DFT results

compound, space group, method, result
C19H15ClN2O, P-1, r2SCAN+rVV10, Cl NQCC (absolute value) 67.6 MHz; highest Cl NQR frequency 33.9 MHz
Bi2MgO4, #12, r2SCAN+SOC, VB spin splitting 0.00 meV; VB spin-splitting coefficient α 0.00 eV Å; conduction-band spin splitting 0.00 meV; spin-splitting strength α in the conduction band 0.00 eV Å